Computed values

Within DFT (r2SCAN), CaAl₂O₄ (monocalcium aluminate) [P2₁/m, monoclinic] is found to have a mean distance from Al to its 6 nearest neighbours of 1.909 Å.
Within DFT (r2SCAN), monoclinic AlNbO4 [C2/m] is found to have a mean distance from Al to its 6 nearest neighbours of 1.909 Å.
Mn₂Fe₄AlSn₅ [Immm, orthorhombic] was studied in DFT (r2SCAN), where its mean distance from Al to its 6 nearest neighbours equals 2.603 Å.
MgAl₂HfN₄ [P2/m, monoclinic] was studied in DFT (r2SCAN), where its mean distance from Al to its 6 nearest neighbours equals 2.078 Å.
Within hybrid DFT (HSE06), CuAlW₂O₈ [C2/c, monoclinic] is found to have a mean distance from Al to its 6 nearest neighbours of 1.916 Å.
Within hybrid DFT (HSE06), Y4Al3GaO12 [P-1] is found to have a mean distance from Al to its 6 nearest neighbours of 1.915 Å.
Within DFT (PBEsol), In₃AlGa₂P₆ [C2/m, monoclinic] is found to have a mean distance from Al to its 6 nearest neighbours of 2.533 Å and a mean distance from Ga to its 6 nearest neighbours of 2.559 Å.
Within DFT (r2SCAN), Ca₂AlIn₃O₈ [Pm, monoclinic] is found to have a mean distance from Al to its 6 nearest neighbours of 1.973 Å and a mean distance from In to its 6 nearest neighbours of 2.164 Å.